Within DFT-PBEsol, a neutral carbon monovacancy (site 2 of 4) in NbSi₃C₄ (space group R3m, #160) (32-site supercell) (remark: doubtful: the average over energy may be far from the value at the Fermi level itself, and can even change the other way) is found to have a N(E) within ~0.4 eV of E_F of 0.256 states/eV per atom.
A phosphorus substitutional on tellurium in TeS₃ (space group Im3̄m, #229) (sublattice concentration 1/8) was studied in DFT-PBE, where its N(E) within ~0.4 eV of E_F equals 0.554 states/eV per atom.
Within DFT (LDA), a neutral oxygen interstitial defect in Au₂Ag (space group P3̄m1, #164) (27-site supercell) is found to have a N(E) within ~0.4 eV of E_F of 0.312 states/eV per atom.
HfMoAs₂ (space group Imm2, #44) was studied in DFT-PBEsol, where its N(E) within ~0.4 eV of E_F equals 0.277 states/eV per atom.
Within DFT-PBEsol, BeNi (space group P4/mmm) (under -0.8% of biaxial strain in the (001) plane) (remark: doubtful) is found to have a N(E) within ~0.4 eV of E_F of 0.377 states/eV per atom.
TiCrC₂ (space group R3̄m, #166) was studied in DFT-PBE, where its N(E) within ~0.4 eV of E_F equals 0.553 states/eV per atom.
Au₃Al₂GaTe₆ (space group Cm, #8) was studied in DFT-PBE, where its N(E) within ~0.4 eV of E_F equals 0.267 states/eV per atom.
A gold substitutional on copper (site 4 of 4) in Pt₂NiCu₉ (space group P4/mmm, #123) (doped with 11.1% gold) was studied in TPSS (remark: doubtful), where its N(E) within ~0.4 eV of E_F equals 0.460 states/eV per atom.
Within DFT (LDA), Nb substituting for Zr (site 2 of 3) in HfZr2N3 (space group P-3m1) (25% Nb) is found to have a N(E) within ~0.4 eV of E_F of 0.326 states/eV per atom.
A neutral Ni interstitial in NiMoP2 (space group P63/mmc) (32-atom cell) was studied in DFT-PBE, where its N(E) within ~0.4 eV of E_F equals 0.335 states/eV per atom.
Within r2SCAN+D3(BJ), Br substituting for S (site 3 of 4) in TaMo3S8 (space group P-6m2) (1 in 24) is found to have a N(E) within ~0.4 eV of E_F of 0.306 states/eV per atom.
Within SCAN, an indium substitutional on cadmium in Li₂CdPd (space group Fm3̄m, #225) (doped with 25% indium) (remark: doubtful) is found to have a N(E) within ~0.4 eV of E_F of 0.264 states/eV per atom.
Within DFT-PBE, a neutral Ti vacancy in TiSi (space group Cmmm) (32-atom cell) is found to have a N(E) within ~0.4 eV of E_F of 0.651 states/eV per atom.
A neutral O interstitial in AlB2-type HfB2 (space group P6/mmm) (24-atom cell) was studied in DFT-PBEsol, where its N(E) within ~0.4 eV of E_F equals 0.139 states/eV per atom.
Within vdW-DF-C09, a neutral H interstitial in TaTi3Si4 (space group Pmmm) (32-atom cell) is found to have a N(E) within ~0.4 eV of E_F of 0.549 states/eV per atom.
Within revPBE, ordered Hf₀.₅Zr₀.₅C (space group P4/mmm, #123) is found to have a N(E) within ~0.4 eV of E_F of 0.146 states/eV per atom.